HSE12s run on tetragonal YPd9In2 intermetallic (P4/mmm), Ag_Pd defect (site 4 of 4), substitution level 1/18 finished: DOS near E_F (about ±0.4 eV) = 0.294 states/eV per atom